Calculated properties

low quartz (silica), substitutional sulfur impurity at the oxygen site adjacent to a substitutional carbon impurity at the silicon site, charge -1, spin 1/2, about C1 symmetry, nucleus: O with 1 C at 1.36 Å and 1 Si at 1.62 Å, 1.36 Å from the atom with the most spin by r2SCAN on HSE06 geometries (remark: a lower, rearranged state exists; in a test radical the isotropic part was over 25% off the all-electron value) => ¹⁷O isotropic hyperfine coupling constant -19.6 MHz, electron–nuclear dipolar coupling constant T for ¹⁷O (A∥ = A<sub>iso</sub> + 2T) -18.6 MHz
niobium (Nb) [Im-3m], vacancy-mediated migration of bismuth, on Nb's site, paired with a vacancy of Nb by RPBE on r2SCAN geometries (remark: not checked against measurements) => 3D migration barrier 0.86 eV, highest transition-state energy among the impurity hops, referenced to the ground-state impurity–vacancy complex 0.43 eV, solute–vacancy binding energy (positive = attractive) 0.51 eV
hydroxyl-covered monoclinic HfO<sub>2</sub>(001) with a bridging OH density of 7.6 × 10¹⁴ cm⁻², surface Hf atom (bonded to 6 O, and to Cl of the adsorbate; 1.1 Å below the adsorbate-free surface's top heavy atom; Hf-O 1.96 to 2.26 Å, Hf-adsorbate Cl 2.83 Å) beside intact adsorbed SiCl4, coverage 0.95 per nm² by PBEsol ΔSCF on r2SCAN+rVV10 geometries (remark: its lab check passed, but had no case like this; its calibration, in a metal, may not carry over; less sure for a transition metal in a compound) => Hf 4f7/2 core ionization energy (relative to the vacuum level of the surface with no adsorbate, calibrated using one experimental peak) 21.01 eV
the reaction RhF6* + Zn* → RhF5* + ZnF* on Rh(111) precovered with 15.9 Zn per nm², 1.01 nm² cell by rev-vdW-DF2 (remark: this method missed its lab check on clean surfaces' barriers; it may split as it lands; the barrier may be too low, as DFT didn't follow the whole path; a lower minimum lies just before the saddle; DFT didn't follow the whole path; the top lies below the separated reactants or products) => barrier height from the separately adsorbed reactants -0.22 eV
gaseous SbCl3(SMe2), name: trichloro(dimethyl sulfide)antimony by binary-encounter-Bethe (BEB) theory on Hartree-Fock orbitals with an ωB97M-V threshold (remark: not checked against measurements) => total electron impact ionisation cross-section at 70 eV 22.5 Å², total electron impact ionisation cross-section at 100 eV 21.5 Å², total electron impact ionisation cross-section at 200 eV 16.4 Å², total electron impact ionisation cross-section at 500 eV 9.37 Å², total electron impact ionisation cross-section at 1000 eV 5.60 Å²
molybdenum (Mo) [Im-3m], S-F pair (S on the Mo site, F displaced off-centre within a vacant Mo site), 108-site supercell by PBEsol on rescaled r2SCAN geometries (remark: the same calculation in r2SCAN missed its lab check on indium's pairs in Cu and Ag; may include binding to the vacancy beside F; the two sharing one site, which wasn't tried, may be lower) => binding energy E<sub>b</sub> in the most energetically favorable arrangement identified (positive values indicate attraction) 1.109 eV
clean Si(001)-(2×1) surface, band of the rock of AsH2 bonded to Si (one mode per cell) at the reacting site after the step AsH3(g) → AsH2* + H* (at the two atoms of one dimer (bare Si and bare Sn)), 2.4 nm² cell by r2SCAN+rVV10 (remark: not checked against measurements; the product may have lower forms) => IR band intensity per simulation cell (electric field along the surface normal) 2.0 km/mol
(101) face of fluorinated anatase TiO<sub>2</sub> (terminal F: 5.2 per nm², bridging F: 5.2 per nm²) after 5.2 O per nm² were each replaced by 2 F atoms, 1.16 nm² cell by r2SCAN+rVV10 (remark: a rebuilt layer, which a real surface needn't reach; from a provisional projection) => mean ICOHP of the intact back bonds to F, O before the modification (lifted surface Ti bonded to 1 F of the added atoms) -4.02 eV, mean ICOHP of the intact back bonds to F, O after the modification (lifted surface Ti bonded to 1 F of the added atoms) -3.68 eV
diamond(111) fully terminated by H, one H per top-layer C atom, ordered monolayer of the alkene C10H20 (C-H* + R-CH=CH2 → C-CH2CH2R*, R = octyl), 4.56 molecules per nm², 1 per cell by rev-vdW-DF2 (remark: this kind of calculation missed its lab check; such changes were mostly too negative) => surface-dipole contribution to the work function change on coating (vacuum-level step, no band bending) -0.44 eV
bulk ZnSe (F-43m) in which 3.12% of the zinc sites are occupied by gallium (impurity density 6.9×10²⁰ cm⁻³), periodic array of neutral dopants, at the undoped r2SCAN lattice, no spin-orbit coupling by TASK on r2SCAN geometries (remark: not checked against measurements; its carriers are neither clearly free nor bound) => computed energy gap between the highest occupied and lowest unoccupied bands of the doped cell on the k-point mesh 0.155 eV
F-covered bixbyite Y<sub>2</sub>O<sub>3</sub>(111) with 3.1 F atoms per nm², reaction Y* + 3 F* + H2(g) → Y vacancy + YHF2(g) + HF(g) at a top Y atom (originally bonded to 3 O and 3 F), 1.94 nm² cell by rev-vdW-DF2//r2SCAN+rVV10 (remark: r2SCAN+rVV10 missed its lab check on which materials etch) => energy change of the overall reaction per etched atom 10.23 eV
Ni<sub>2</sub>Al<sub>3</sub> [P-3m1], bromine in an interstitial position, another low site, Br next to 6 Al and 1 Ni, host Ni displaced off the lattice sites, 0.78 Å from the nearest ideal Ni site by RPBE on rescaled r2SCAN geometries (remark: not checked against measurements; the lowest interstitial has a host atom off its site, which may take a high barrier to reach) => ΔE vs. r2SCAN ground-state site (Br coordinated by 7 Al, off-site host Ni), excl. ZPE 0.03 eV